DFT results

amorphous SiO₂ with one OH group per six Si atoms (Si₃₆O₇₅H₆ model), reaction Si-O + H2 → Si-H + H-O of one molecule with one Si-O bond, in the transition-state structure for one 1.64 Å bond of the attacked SiO4 unit, selected for a low-energy TS, the leaving O bridging 2 Si at an angle of 120° by r²SCAN+rVV10 (remark: the glass is a bond-switching model) → Bader charge on the attacked Si atom 3.22 e, partial charge (Bader) on the leaving O -1.53 e, AIM charge on the attacking hydrogen atom from the reactant molecule -0.50 e, q_Bader(transferred H) 0.45 e
organosilicate glass (SiCOH) with two methyl groups to three Si (modelled as Si27C18O45H54), reaction Si-O + H2O → Si-OH + H-O of one molecule with one Si-O bond, at one 1.63 Å bond picked for a low transition state, with the attacked Si bonded to 4 O, and the leaving O to 2 Si at an angle of 126° to the bond, with the molecule beside it, before it reacts by r²SCAN+rVV10 (remark: the glass is a bond-switching model) → Bader charge on the attacked Si atom 3.26 e, partial charge (Bader) on the leaving O -1.64 e, net atomic charge of the molecule's O from Bader analysis -1.26 e, q_Bader(transferred H) 0.62 e
amorphous SiO2 of ordinary density, built by bond switching, reaction Si-O + NH3 → Si-NH2 + H-O of one molecule with one Si-O bond, at one 1.61 Å bond picked as typical, with the attacked Si bonded to 4 O, and the leaving O to 2 Si at an angle of 132° to the bond, with the molecule beside it, before it reacts by r²SCAN+rVV10 (remark: the glass is a bond-switching model) → Bader charge on the attacked Si atom 3.27 e, partial charge (Bader) on the leaving O -1.64 e, net atomic charge of the molecule's N from Bader analysis -1.19 e, q_Bader(transferred H) 0.41 e
SiOCN glass (H atomic fraction 11%, model stoichiometry Si₄₀O₄₀N₁₈C₁₀H₁₄), reaction Si-O + H2 → Si-H + H-O of one molecule with one Si-O bond, at one 1.67 Å bond picked for a low transition state, with the attacked Si bonded to 3 O and 1 C, and the leaving O to 2 Si at an angle of 158° to the bond, before the molecule comes by r²SCAN+rVV10 (remark: the glass is a bond-switching model) → Bader charge on the attacked Si atom 3.13 e, partial charge (Bader) on the leaving O -1.64 e